Task: estimate the DFT (PBEsol) result for monoclinic W4Nb (space group C2/m, #12).
Answer: mean bond length between the Nb site and its 8 nearest neighbours 2.757 Å

Q: What does r²SCAN+D3(BJ) give for monoclinic ordered NbS0.75Te1.25 (space group Pm, #6)?
A: The mean bond length between the Nb site and its 8 nearest neighbours is 2.870 Å.

Task: estimate the DFT (PBEsol) result for monoclinic Mo5Nb3 (space group C2/m, #12).
Answer: mean bond length between the Nb site and its 8 nearest neighbours 2.755 Å

Q: What does DFT-LDA give for monoclinic Mo7Nb (space group C2/m, #12)?
A: The mean bond length between the Nb site and its 8 nearest neighbours is 2.717 Å.

Q: What does DFT (PBEsol) give for monoclinic Nb5W (space group P2/m, #10)?
A: The mean bond length between the Nb site and its 8 nearest neighbours is 2.813 Å.